DFT results

## Cr2Co (space group Fd-3m), -1.5% biaxial strain in the (111) plane, other dimensions held
WC results
remark: doubtful: the average over energy may be far from the value at the Fermi level itself, and can even change the other way
density of states within about 0.2 eV of the Fermi level: 1.046 states/eV per atom

## CaAgGa2Si (space group Imm2, #44), same cell size and shape as CaCuGa2Si
LDA results
density of states within about 0.2 eV of the Fermi level: 0.194 states/eV per atom

## RhCu2Al3 (space group Cmmm)
SCAN+rVV10 results
density of states within about 0.2 eV of the Fermi level: 0.212 states/eV per atom

## TaMoCo6 (space group P-6m2)
r²SCAN results
density of states within about 0.2 eV of the Fermi level: 0.924 states/eV per atom

## RuCu8 (space group I4/mmm, #139)
PBEsol results
density of states within about 0.2 eV of the Fermi level: 0.692 states/eV per atom
shear modulus (Hill average): 55.10 GPa
Young's modulus (Hill average): 150.2 GPa
elastic constant C11: 284.2 GPa
elastic constant C12: 97.00 GPa
elastic constant C13: 166.3 GPa

## Ba2TiS2Te2 (space group I4/mmm), on the lattice of Ba2ZrS2Te2
PBEsol results
density of states within about 0.2 eV of the Fermi level: 0.271 states/eV per atom

## TiHf2Nb3C3 (space group R3, #146)
HSE06 results
density of states within about 0.2 eV of the Fermi level: 0.802 states/eV per atom

## TiNb2CN2 (space group Cm)
AM05 results
density of states within about 0.2 eV of the Fermi level: 0.625 states/eV per atom

## Rh2Pt (space group Immm)
vdW-DF results
density of states within about 0.2 eV of the Fermi level: 1.887 states/eV per atom
mean Fermi velocity: 3.438 10⁵ m/s
Drude plasma energy (mean over directions): 7.988 eV
resistivity times mean free path, ρλ (mean over directions): 3.637 10⁻¹⁶ Ω m²

## NbAs (niobium arsenide) (space group R3m, #160), same cell size and shape as ZrAs
PBEsol results
density of states within about 0.2 eV of the Fermi level: 1.026 states/eV per atom
mean Fermi velocity: 2.948 10⁵ m/s
Drude plasma energy (mean over directions): 3.831 eV
Drude plasma energy (in the basal plane): 3.781 eV
Drude plasma energy (along c): 3.930 eV
resistivity times mean free path, ρλ (mean over directions): 10.82 10⁻¹⁶ Ω m²

## A15 Mo3Ir, at p = 5 GPa
HSEsol results
density of states within about 0.2 eV of the Fermi level: 0.792 states/eV per atom

## Ba2MgAl7 (space group P-4m2, #115), same cell size and shape as Ba2ZnAl7
LDA results
remark: doubtful
density of states within about 0.2 eV of the Fermi level: 0.272 states/eV per atom

## ordered PtSi0.25Ge0.75 (space group R3m, #160), same cell size and shape as Sn4SiGe3
r²SCAN results
remark: doubtful: a control may not isolate what it is meant to, or may not be quite as described
density of states within about 0.2 eV of the Fermi level: 0.272 states/eV per atom

## LaPtIn3 (space group I4mm, #107), biaxial ε∥ = -2%, (001) plane
LDA results
density of states within about 0.2 eV of the Fermi level: 0.474 states/eV per atom

## Y2ZrO3 (space group I4/mmm, #139), same cell size and shape as Y2ZrN3
BEEF-vdW results
remark: doubtful
density of states within about 0.2 eV of the Fermi level: 0.348 states/eV per atom

## BaIrRhP2 (space group I-4m2, #119)
HSE06 results
density of states within about 0.2 eV of the Fermi level: 0.403 states/eV per atom
shear modulus (Hill average): 61.40 GPa
Young's modulus (Hill average): 154.6 GPa
elastic constant C11: 240.4 GPa
elastic constant C12: 100.6 GPa
elastic constant C13: 50.97 GPa